Relaxed structures from a DFT study of these cases:
- Sc in place of one Ni atom 0.3 Å below the Ni/Si-terminated NiSi(111) surface; axes b < a < c
- Sc in place of one Ni atom 1.7 Å below the Ni/Si-terminated NiSi(111) surface; axes b < a < c
- Sc in place of one Ni atom 4.0 Å below the Ni/Si-terminated NiSi(111) surface; axes b < a < c

They can include metastable forms, forms that only their symmetry keeps from distorting, and reference structures, such as a clean host or a free molecule. Many lattices were held, and may come from another functional. Learned potentials proposed many of the starting structures, and made any amorphous part.

A slab (35 Ni, 1 Sc and 40 Si atoms), relaxed in rev-vdW-DF2 with the first 26 atoms held:
76
Lattice="10.154 0 0 -0.47 7.5943 0 0 0 24.3" pbc="T T F"
Si 8.977 0.833 5.5
Si 3.665 4.63 5.5
Ni 1.128 0.699 5.714
Ni 5.97 4.496 5.714
Si 5.958 2.223 5.849
Si 0.646 6.02 5.849
Si 3.379 1.497 5.925
Si 8.221 5.294 5.925
Ni 8.209 3.022 6.06
Ni 2.897 6.819 6.06
Si 0.36 2.887 6.274
Si 5.202 6.684 6.274
Ni 7.278 0.711 7.01
Ni 1.966 4.508 7.01
Ni 4.285 3.147 7.279
Ni 9.127 6.944 7.279
Si 1.049 0.97 8.015
Si 5.891 4.768 8.015
Ni 3.354 0.836 8.229
Ni 8.196 4.633 8.229
Si 5.605 1.635 8.44
Si 8.184 2.361 8.365
Si 0.293 5.432 8.44
Si 2.872 6.158 8.365
Ni 0.281 3.159 8.575
Ni 5.123 6.956 8.575
Si 2.591 3.027 8.775
Si 7.425 6.818 8.771
Ni 9.492 0.857 9.543
Ni 4.202 4.652 9.571
Ni 6.496 3.279 9.828
Ni 1.2 7.097 9.79
Si 3.266 1.145 10.52
Si 8.086 4.935 10.509
Ni 0.261 4.797 10.706
Ni 5.575 1.024 10.801
Si 0.229 2.526 10.855
Si 5.073 6.344 10.887
Si 7.801 1.766 11.048
Si 2.515 5.589 10.959
Ni 2.481 3.311 11.092
Ni 7.323 7.103 11.099
Si 9.635 6.966 11.261
Si 4.792 3.175 11.38
Ni 1.551 1.002 12.012
Ni 6.377 4.831 12.026
Ni 8.702 3.469 12.258
Ni 3.413 7.277 12.295
Si 0.196 5.105 12.98
Si 5.459 1.29 13.188
Ni 2.458 4.943 13.252
Si 10.017 1.914 13.357
Si 2.395 2.666 13.429
Si 7.206 6.506 13.432
Ni 7.797 1.175 13.535
Si 4.689 5.725 13.474
Ni 9.526 7.249 13.526
Ni 4.645 3.446 13.7
Si 6.99 3.427 13.791
Si 1.71 7.155 13.785
Ni 8.609 5.018 14.385
Ni 3.7 1.222 14.663
Ni 0.582 3.576 14.743
Ni 5.495 7.373 14.898
Ni 9.805 1.251 15.581
Si 2.113 5.176 15.601
Ni 4.489 5.124 15.692
Si 8.626 3.233 15.789
Si 9.454 6.533 15.829
Si 6.822 5.406 15.935
Si 1.747 2.023 16.009
Ni 1.38 7.364 15.987
Sc 6.139 2.375 16.094
Si 7.821 0.267 16.185
Si 3.697 3.16 16.342
Si 3.644 7.188 16.324

A slab (35 Ni, 1 Sc and 40 Si atoms), relaxed in rev-vdW-DF2 with the first 26 atoms held:
76
Lattice="10.154 0 0 -0.47 7.5943 0 0 0 24.3" pbc="T T F"
Si 8.977 0.833 5.5
Si 3.665 4.63 5.5
Ni 1.128 0.699 5.714
Ni 5.97 4.496 5.714
Si 5.958 2.223 5.849
Si 0.646 6.02 5.849
Si 3.379 1.497 5.925
Si 8.221 5.294 5.925
Ni 8.209 3.022 6.06
Ni 2.897 6.819 6.06
Si 0.36 2.887 6.274
Si 5.202 6.684 6.274
Ni 7.278 0.711 7.01
Ni 1.966 4.508 7.01
Ni 4.285 3.147 7.279
Ni 9.127 6.944 7.279
Si 1.049 0.97 8.015
Si 5.891 4.768 8.015
Ni 3.354 0.836 8.229
Ni 8.196 4.633 8.229
Si 5.605 1.635 8.44
Si 8.184 2.361 8.365
Si 0.293 5.432 8.44
Si 2.872 6.158 8.365
Ni 0.281 3.159 8.575
Ni 5.123 6.956 8.575
Si 2.59 3.029 8.769
Si 7.429 6.82 8.779
Ni 9.497 0.852 9.556
Ni 4.205 4.66 9.562
Ni 6.505 3.281 9.82
Ni 1.195 7.097 9.796
Si 3.268 1.152 10.506
Si 8.102 4.93 10.51
Ni 0.27 4.798 10.742
Ni 5.578 1.027 10.801
Si 0.215 2.529 10.866
Si 5.077 6.353 10.874
Si 2.517 5.597 10.954
Si 7.801 1.761 11.051
Ni 2.483 3.321 11.078
Ni 7.338 7.098 11.113
Si 4.794 3.181 11.342
Si 9.642 6.95 11.288
Ni 1.546 1 12.003
Ni 6.373 4.839 12.004
Ni 8.687 3.46 12.268
Ni 3.402 7.289 12.274
Si 0.181 5.041 13.071
Si 5.488 1.278 13.166
Ni 2.463 4.963 13.232
Si -0.1 1.955 13.399
Si 2.378 2.673 13.356
Si 4.696 5.758 13.445
Si 7.237 6.489 13.453
Ni 9.521 7.234 13.549
Ni 7.818 1.205 13.624
Ni 4.629 3.471 13.642
Si 6.961 3.448 13.775
Si 1.688 7.165 13.778
Ni 8.597 4.949 14.486
Ni 3.692 1.22 14.576
Ni 0.785 3.511 14.921
Ni 5.507 7.365 14.918
Ni 9.881 1.225 15.558
Si 2.046 5.338 15.598
Ni 4.433 5.157 15.655
Si 8.515 3.016 15.793
Si 3.255 3.262 15.777
Si 6.747 5.42 15.911
Si 9.341 6.55 15.89
Sc 5.825 2.435 16.012
Ni 1.305 7.39 15.994
Si 7.778 0.573 16.105
Si 3.596 7.256 16.291
Si 1.599 1.905 16.646

A slab (35 Ni, 1 Sc and 40 Si atoms), relaxed in rev-vdW-DF2 with the first 26 atoms held:
76
Lattice="10.154 0 0 -0.47 7.5943 0 0 0 24.3" pbc="T T F"
Si 8.977 0.833 5.5
Si 3.665 4.63 5.5
Ni 1.128 0.699 5.714
Ni 5.97 4.496 5.714
Si 5.958 2.223 5.849
Si 0.646 6.02 5.849
Si 3.379 1.497 5.925
Si 8.221 5.294 5.925
Ni 8.209 3.022 6.06
Ni 2.897 6.819 6.06
Si 0.36 2.887 6.274
Si 5.202 6.684 6.274
Ni 7.278 0.711 7.01
Ni 1.966 4.508 7.01
Ni 4.285 3.147 7.279
Ni 9.127 6.944 7.279
Si 1.049 0.97 8.015
Si 5.891 4.768 8.015
Ni 3.354 0.836 8.229
Ni 8.196 4.633 8.229
Si 5.605 1.635 8.44
Si 8.184 2.361 8.365
Si 0.293 5.432 8.44
Si 2.872 6.158 8.365
Ni 0.281 3.159 8.575
Ni 5.123 6.956 8.575
Si 2.584 3.023 8.783
Si 7.428 6.813 8.762
Ni 9.509 0.847 9.548
Ni 4.186 4.647 9.546
Ni 6.489 3.299 9.812
Ni 1.173 7.094 9.809
Si 3.227 1.145 10.524
Si 8.072 4.936 10.525
Ni 5.539 0.999 10.732
Ni 0.242 4.797 10.73
Si 7.801 1.76 10.907
Si 0.209 2.527 10.889
Si 2.495 5.575 10.941
Si 5.076 6.303 10.896
Ni 2.473 3.307 11.116
Ni 7.293 7.09 11.066
Si 4.792 3.195 11.335
Si 9.616 6.975 11.351
Ni 1.518 1.014 12.035
Ni 6.405 4.802 12.114
Ni 8.656 3.427 12.242
Ni 3.376 7.26 12.269
Si 0.099 5.076 13.032
Si 5.421 1.296 13.055
Ni 7.747 1.145 13.175
Ni 2.405 4.952 13.242
Si 9.979 1.917 13.444
Si 4.648 5.726 13.442
Si 7.22 6.539 13.416
Si 2.341 2.683 13.465
Ni 4.632 3.465 13.635
Ni 9.501 7.248 13.696
Si 1.67 7.138 13.77
Si 6.959 3.201 13.852
Ni 8.445 4.902 14.347
Ni 3.701 1.188 14.575
Ni 5.477 7.402 14.754
Ni 0.544 3.561 14.852
Si 2.078 5.226 15.585
Sc 8.447 1.245 15.749
Ni 4.469 5.25 15.694
Ni 1.257 7.422 15.937
Si 1.866 2.098 16.02
Si 4.098 3.104 16.039
Ni 6.554 3.618 16.008
Si 6.832 5.928 15.962
Si 9.374 6.295 16.067
Si 3.577 7.244 16.394
Si 5.688 1.402 16.451
Si 8.887 3.958 16.452

A slab (35 Ni, 1 Sc and 40 Si atoms), relaxed in rev-vdW-DF2 with the first 26 atoms held:
76
Lattice="10.154 0 0 -0.47 7.5943 0 0 0 24.3" pbc="T T F"
Si 8.977 0.833 5.5
Si 3.665 4.63 5.5
Ni 1.128 0.699 5.714
Ni 5.97 4.496 5.714
Si 5.958 2.223 5.849
Si 0.646 6.02 5.849
Si 3.379 1.497 5.925
Si 8.221 5.294 5.925
Ni 8.209 3.022 6.06
Ni 2.897 6.819 6.06
Si 0.36 2.887 6.274
Si 5.202 6.684 6.274
Ni 7.278 0.711 7.01
Ni 1.966 4.508 7.01
Ni 4.285 3.147 7.279
Ni 9.127 6.944 7.279
Si 1.049 0.97 8.015
Si 5.891 4.768 8.015
Ni 3.354 0.836 8.229
Ni 8.196 4.633 8.229
Si 5.605 1.635 8.44
Si 8.184 2.361 8.365
Si 0.293 5.432 8.44
Si 2.872 6.158 8.365
Ni 0.281 3.159 8.575
Ni 5.123 6.956 8.575
Si 2.585 3.023 8.776
Si 7.429 6.819 8.79
Ni 9.499 0.856 9.547
Ni 4.196 4.652 9.544
Ni 6.511 3.292 9.811
Ni 1.184 7.094 9.797
Si 3.233 1.138 10.528
Si 8.098 4.928 10.526
Ni 5.556 1.007 10.727
Ni 0.266 4.786 10.746
Si 0.215 2.512 10.913
Si 2.516 5.584 10.928
Si 5.067 6.335 10.875
Si 7.805 1.761 11.003
Ni 2.47 3.3 11.094
Ni 7.322 7.097 11.128
Si 4.791 3.18 11.299
Si 9.636 6.964 11.288
Ni 6.379 4.833 12.036
Ni 1.54 1.017 12.061
Ni 8.693 3.457 12.286
Ni 3.385 7.26 12.282
Si 5.474 1.303 13.044
Si 0.116 5.061 13.076
Ni 2.411 4.935 13.183
Ni 7.78 1.174 13.378
Si 4.677 5.745 13.445
Si 9.995 1.948 13.537
Si 2.393 2.675 13.451
Si 7.289 6.478 13.469
Ni 9.528 7.255 13.543
Ni 4.659 3.486 13.564
Si 6.989 3.398 13.792
Si 1.669 7.123 13.823
Ni 3.759 1.173 14.521
Ni 8.612 4.979 14.611
Ni 5.526 7.413 14.798
Ni 0.716 3.56 14.95
Si 2.379 5.123 15.521
Si 7.081 1.622 15.675
Ni 4.658 5.202 15.7
Si 4.492 2.95 15.934
Sc 9.465 0.437 16.006
Ni 6.662 3.779 15.977
Ni 1.497 7.291 16.05
Si 2.097 1.983 16.051
Si 6.957 6.012 16.104
Si 3.752 7.2 16.267
Si 8.942 3.353 16.41
Si 0.022 5.463 16.37

A slab (35 Ni, 1 Sc and 40 Si atoms), relaxed in rev-vdW-DF2 with the first 26 atoms held:
76
Lattice="10.154 0 0 -0.47 7.5943 0 0 0 24.3" pbc="T T F"
Si 8.977 0.833 5.5
Si 3.665 4.63 5.5
Ni 1.128 0.699 5.714
Ni 5.97 4.496 5.714
Si 5.958 2.223 5.849
Si 0.646 6.02 5.849
Si 3.379 1.497 5.925
Si 8.221 5.294 5.925
Ni 8.209 3.022 6.06
Ni 2.897 6.819 6.06
Si 0.36 2.887 6.274
Si 5.202 6.684 6.274
Ni 7.278 0.711 7.01
Ni 1.966 4.508 7.01
Ni 4.285 3.147 7.279
Ni 9.127 6.944 7.279
Si 1.049 0.97 8.015
Si 5.891 4.768 8.015
Ni 3.354 0.836 8.229
Ni 8.196 4.633 8.229
Si 5.605 1.635 8.44
Si 8.184 2.361 8.365
Si 0.293 5.432 8.44
Si 2.872 6.158 8.365
Ni 0.281 3.159 8.575
Ni 5.123 6.956 8.575
Si 2.588 3.025 8.793
Si 7.425 6.818 8.754
Ni 9.509 0.855 9.546
Ni 4.191 4.649 9.563
Ni 6.495 3.299 9.802
Ni 1.182 7.089 9.805
Si 3.245 1.117 10.538
Si 8.082 4.941 10.511
Ni 5.56 0.998 10.731
Ni 0.245 4.806 10.747
Si 7.814 1.777 10.937
Si 0.243 2.526 10.872
Si 5.041 6.325 10.906
Si 2.498 5.574 10.98
Ni 2.482 3.296 11.132
Ni 7.304 7.103 11.052
Si 4.791 3.165 11.33
Si 9.629 6.992 11.323
Ni 6.36 4.797 12.021
Ni 1.555 1.022 12.051
Ni 8.693 3.463 12.248
Ni 3.39 7.235 12.342
Si 5.471 1.275 13.024
Si 0.131 5.091 13.053
Ni 7.806 1.159 13.229
Ni 2.428 4.913 13.284
Si 7.333 6.457 13.306
Si 10.014 1.962 13.423
Si 2.472 2.609 13.527
Si 4.668 5.718 13.552
Ni 9.546 7.27 13.628
Ni 4.662 3.43 13.665
Si 6.99 3.325 13.756
Si 1.674 7.159 13.815
Ni 8.543 4.966 14.498
Ni 5.763 7.36 14.682
Ni 0.585 3.636 14.845
Sc 4.167 0.949 15.352
Si 7.354 1.464 15.63
Si 2.049 5.249 15.604
Ni 9.686 1.425 15.654
Si 1.819 2.058 15.88
Ni 6.355 3.601 15.892
Ni 4.475 5.621 15.987
Si 6.823 5.828 15.996
Si 9.027 6.807 15.983
Ni 1.099 7.37 16.026
Si 4.061 3.48 16.052
Si 8.739 3.439 16.24
Si 2.902 6.724 17.283

A slab (35 Ni, 1 Sc and 40 Si atoms), relaxed in rev-vdW-DF2 with the first 26 atoms held:
76
Lattice="10.154 0 0 -0.47 7.5943 0 0 0 24.3" pbc="T T F"
Si 8.977 0.833 5.5
Si 3.665 4.63 5.5
Ni 1.128 0.699 5.714
Ni 5.97 4.496 5.714
Si 5.958 2.223 5.849
Si 0.646 6.02 5.849
Si 3.379 1.497 5.925
Si 8.221 5.294 5.925
Ni 8.209 3.022 6.06
Ni 2.897 6.819 6.06
Si 0.36 2.887 6.274
Si 5.202 6.684 6.274
Ni 7.278 0.711 7.01
Ni 1.966 4.508 7.01
Ni 4.285 3.147 7.279
Ni 9.127 6.944 7.279
Si 1.049 0.97 8.015
Si 5.891 4.768 8.015
Ni 3.354 0.836 8.229
Ni 8.196 4.633 8.229
Si 5.605 1.635 8.44
Si 8.184 2.361 8.365
Si 0.293 5.432 8.44
Si 2.872 6.158 8.365
Ni 0.281 3.159 8.575
Ni 5.123 6.956 8.575
Si 2.585 3.034 8.809
Si 7.431 6.826 8.778
Ni 4.189 4.642 9.544
Ni 9.511 0.858 9.569
Ni 6.521 3.297 9.795
Ni 1.195 7.079 9.803
Si 3.256 1.145 10.505
Si 8.107 4.952 10.514
Ni 5.578 1.009 10.734
Ni 0.27 4.819 10.773
Si 5.066 6.332 10.846
Si 0.232 2.558 10.87
Si 7.813 1.782 10.996
Si 2.496 5.548 11.031
Ni 7.319 7.109 11.106
Ni 2.502 3.292 11.195
Si 4.809 3.156 11.261
Si 9.648 6.97 11.345
Ni 1.539 1.038 11.993
Ni 6.375 4.822 12.005
Ni 3.391 7.263 12.229
Ni 8.7 3.492 12.279
Si 5.339 1.276 13.106
Si 0.154 5.117 13.11
Ni 7.718 1.148 13.309
Si 9.993 1.935 13.362
Si 4.663 5.734 13.351
Si 7.205 6.484 13.429
Ni 4.627 3.459 13.49
Ni 2.439 4.952 13.47
Si 2.434 2.58 13.623
Ni 9.51 7.28 13.631
Si 6.952 3.337 13.755
Si 1.796 7.465 13.812
Ni 8.505 4.964 14.514
Ni 0.494 3.52 14.843
Ni 5.339 7.338 14.828
Ni 0.857 6.012 15.322
Ni 9.403 1.379 15.466
Si 7.147 1.399 15.632
Ni 4.465 5.077 15.564
Si 4.238 2.825 15.67
Ni 6.468 3.587 15.933
Si 3.03 6.751 15.936
Si 2.295 4.328 16.035
Si 6.736 5.816 15.994
Si 8.965 6.817 16.001
Sc 1.817 1.38 16.095
Si 8.73 3.38 16.277
Si 4.958 0.889 16.865

A slab (35 Ni, 1 Sc and 40 Si atoms), relaxed in rev-vdW-DF2 with the first 26 atoms held:
76
Lattice="10.154 0 0 -0.47 7.5943 0 0 0 24.3" pbc="T T F"
Si 8.977 0.833 5.5
Si 3.665 4.63 5.5
Ni 1.128 0.699 5.714
Ni 5.97 4.496 5.714
Si 5.958 2.223 5.849
Si 0.646 6.02 5.849
Si 3.379 1.497 5.925
Si 8.221 5.294 5.925
Ni 8.209 3.022 6.06
Ni 2.897 6.819 6.06
Si 0.36 2.887 6.274
Si 5.202 6.684 6.274
Ni 7.278 0.711 7.01
Ni 1.966 4.508 7.01
Ni 4.285 3.147 7.279
Ni 9.127 6.944 7.279
Si 1.049 0.97 8.015
Si 5.891 4.768 8.015
Ni 3.354 0.836 8.229
Ni 8.196 4.633 8.229
Si 5.605 1.635 8.44
Si 8.184 2.361 8.365
Si 0.293 5.432 8.44
Si 2.872 6.158 8.365
Ni 0.281 3.159 8.575
Ni 5.123 6.956 8.575
Si 2.583 3.032 8.77
Si 7.424 6.825 8.772
Ni 9.515 0.837 9.539
Ni 4.192 4.657 9.563
Ni 1.16 7.082 9.809
Ni 6.534 3.273 9.857
Si 3.233 1.158 10.505
Si 8.042 4.981 10.45
Ni 5.551 1.033 10.744
Ni 0.191 4.813 10.811
Si 4.991 6.387 10.864
Si 7.838 1.694 10.968
Si 0.148 2.537 10.954
Si 2.481 5.602 10.975
Ni 2.441 3.322 11.075
Ni 7.291 7.074 11.093
Si 4.774 3.178 11.327
Si 9.611 6.983 11.344
Ni 1.565 1 12.02
Ni 6.251 4.899 11.97
Ni 3.408 7.344 12.278
Sc 8.335 3.569 12.698
Si 5.579 1.365 13.129
Si 0.288 5.178 13.142
Ni 7.816 1.024 13.341
Ni 2.533 4.954 13.258
Si 2.448 2.675 13.395
Si 7.29 6.391 13.44
Si -0.046 1.873 13.468
Si 4.693 5.833 13.46
Ni 4.667 3.486 13.602
Ni 9.59 7.255 13.655
Si 1.757 7.155 13.803
Ni 3.809 1.21 14.567
Si 6.602 4.025 14.64
Ni 8.693 5.151 14.718
Ni 0.705 3.622 14.83
Ni 5.649 7.388 14.915
Si 2.275 5.178 15.636
Si 7.534 1.453 15.663
Ni 4.699 5.138 15.665
Ni 9.924 1.455 15.759
Si 2.051 2.136 15.972
Ni 1.449 7.442 15.995
Si 4.456 2.906 16.063
Si 9.356 6.856 16.072
Si 8.899 3.46 16.245
Si 3.726 7.163 16.248
Si 6.961 5.902 16.397
Ni 6.632 3.454 16.731

A slab (35 Ni, 1 Sc and 40 Si atoms), relaxed in rev-vdW-DF2 with the first 26 atoms held:
76
Lattice="10.154 0 0 -0.47 7.5943 0 0 0 24.3" pbc="T T F"
Si 8.977 0.833 5.5
Si 3.665 4.63 5.5
Ni 1.128 0.699 5.714
Ni 5.97 4.496 5.714
Si 5.958 2.223 5.849
Si 0.646 6.02 5.849
Si 3.379 1.497 5.925
Si 8.221 5.294 5.925
Ni 8.209 3.022 6.06
Ni 2.897 6.819 6.06
Si 0.36 2.887 6.274
Si 5.202 6.684 6.274
Ni 7.278 0.711 7.01
Ni 1.966 4.508 7.01
Ni 4.285 3.147 7.279
Ni 9.127 6.944 7.279
Si 1.049 0.97 8.015
Si 5.891 4.768 8.015
Ni 3.354 0.836 8.229
Ni 8.196 4.633 8.229
Si 5.605 1.635 8.44
Si 8.184 2.361 8.365
Si 0.293 5.432 8.44
Si 2.872 6.158 8.365
Ni 0.281 3.159 8.575
Ni 5.123 6.956 8.575
Si 2.586 3.032 8.782
Si 7.418 6.854 8.775
Ni 9.512 0.828 9.546
Ni 4.197 4.654 9.565
Ni 1.174 7.075 9.818
Ni 6.547 3.291 9.864
Si 8.019 5.052 10.395
Si 3.239 1.137 10.517
Ni 5.557 1.021 10.749
Ni 0.231 4.826 10.808
Si 0.213 2.509 10.903
Si 5.018 6.362 10.885
Si 7.85 1.749 11.002
Si 2.495 5.58 10.991
Ni 2.471 3.308 11.109
Ni 7.296 7.114 11.141
Si 4.796 3.176 11.327
Si 9.617 6.963 11.354
Ni 1.56 0.988 12.039
Ni 6.3 4.871 12.032
Ni 3.383 7.294 12.293
Sc 8.616 3.764 12.537
Si 5.435 1.294 13.093
Ni 2.568 4.964 13.338
Si 0.371 5.265 13.256
Ni 7.717 1.18 13.398
Si 2.39 2.665 13.436
Si -0.086 1.868 13.502
Si 4.72 5.793 13.469
Si 7.263 6.438 13.481
Ni 4.583 3.463 13.612
Ni 9.501 7.256 13.662
Si 1.729 7.206 13.857
Si 6.746 3.306 14.165
Ni 3.759 1.19 14.627
Ni 0.675 3.618 14.849
Ni 8.606 5.077 14.818
Ni 5.6 7.404 14.903
Si 2.201 5.194 15.713
Ni 4.591 5.153 15.677
Si 7.575 1.349 15.784
Ni 9.946 1.391 15.794
Si 2.045 2.151 16.046
Si 4.483 2.933 16.027
Si 6.84 5.912 16.132
Si 9.445 6.785 16.066
Ni 1.456 7.46 16.066
Si 8.978 3.372 16.335
Ni 6.679 3.612 16.33
Si 3.706 7.171 16.303

A slab (35 Ni, 1 Sc and 40 Si atoms), relaxed in rev-vdW-DF2 with the first 26 atoms held:
76
Lattice="10.154 0 0 -0.47 7.5943 0 0 0 24.3" pbc="T T F"
Si 8.977 0.833 5.5
Si 3.665 4.63 5.5
Ni 1.128 0.699 5.714
Ni 5.97 4.496 5.714
Si 5.958 2.223 5.849
Si 0.646 6.02 5.849
Si 3.379 1.497 5.925
Si 8.221 5.294 5.925
Ni 8.209 3.022 6.06
Ni 2.897 6.819 6.06
Si 0.36 2.887 6.274
Si 5.202 6.684 6.274
Ni 7.278 0.711 7.01
Ni 1.966 4.508 7.01
Ni 4.285 3.147 7.279
Ni 9.127 6.944 7.279
Si 1.049 0.97 8.015
Si 5.891 4.768 8.015
Ni 3.354 0.836 8.229
Ni 8.196 4.633 8.229
Si 5.605 1.635 8.44
Si 8.184 2.361 8.365
Si 0.293 5.432 8.44
Si 2.872 6.158 8.365
Ni 0.281 3.159 8.575
Ni 5.123 6.956 8.575
Si 2.581 3.032 8.777
Si 7.434 6.821 8.777
Ni 9.521 0.855 9.579
Ni 4.197 4.643 9.56
Ni 6.538 3.276 9.84
Ni 1.144 7.077 9.821
Si 3.194 1.153 10.504
Si 8.096 4.93 10.487
Ni 5.509 1.012 10.631
Si 4.999 6.377 10.83
Ni 0.211 4.821 10.891
Si 7.838 1.723 10.979
Si 0.13 2.558 11.023
Si 2.492 5.591 10.955
Ni 2.456 3.314 11.097
Ni 7.313 7.077 11.068
Si 4.797 3.195 11.344
Si 9.624 7.001 11.409
Ni 6.278 4.895 11.89
Ni 1.574 1.016 12.067
Ni 3.41 7.289 12.27
Si 5.557 1.242 12.858
Sc 8.133 3.551 12.946
Ni 2.524 4.952 13.246
Si 0.257 5.16 13.226
Ni 7.855 0.942 13.273
Si 2.591 2.676 13.406
Si 4.737 5.726 13.418
Si 7.38 6.239 13.411
Si -0.003 1.916 13.531
Ni 4.907 3.437 13.65
Ni 9.608 7.283 13.77
Si 1.804 7.2 13.867
Ni 3.996 1.237 14.552
Ni 5.674 7.397 14.727
Si 6.515 2.032 14.9
Ni 0.887 3.609 14.886
Ni 8.831 5.135 14.937
Si 8.409 0.462 15.526
Si 2.454 5.266 15.608
Ni 4.796 5.274 15.677
Ni 0.23 1.366 15.943
Si 2.389 2.226 16.031
Si 8.991 3.132 16.036
Ni 6.852 3.825 16.031
Si 4.611 3.13 16.142
Si 6.962 6.002 16.103
Si -0.094 6.598 16.133
Ni 1.866 7.554 16.087
Si 4.037 7.27 16.368
